Computed values

NiTa2O6 (space group P42/mnm) by PBE0 -> theoretical band-gap energy 5.0 eV
Ag2MgF8 (space group I422, tetragonal) by MS2 -> theoretical band-gap energy 1.9 eV
Li2InBS4 (space group Aem2) by LDA -> theoretical band-gap energy 2.1 eV
SnPt4Zr4GeSi2 (space group Pm, monoclinic), -1.2% uniaxial strain along [001] by PBE0-1/3 -> theoretical band-gap energy 2.5 eV